Crystal	Space group	Method	Result	expt.
tetragonal SmAg5Sb2 (samarium silver antimonide)	No. 129	PBEsol	energy to lift an f electron into the empty bands, in the Hubbard-I limit 5.9 eV	-
orthorhombic tin monosulfide (SnS)	Immm	PBE	formation energy -0.26 eV/atom	SnS (Pnma): formation enthalpy = -100 kJ/mol (298 K)